- WC in P-6m2, He hopping between interstitial positions, parallel to [001], where diffusion is fastest: PBEsol + harmonic transition-state theory on rescaled r²SCAN geometries and vibrations (remark: not checked against measurements) base-10 logarithm of the diffusivity D (m²/s) at 100 °C -19.8, base-10 logarithm of the diffusivity D (m²/s) at 400 °C -13.8, base-10 logarithm of the diffusivity D (m²/s) at 800 °C -11.0, diffusion E$_{a}$ (local Arrhenius slope, 400 °C) 1.00 eV, log₁₀[D₀/(m² s⁻¹)] at 400 °C -6.3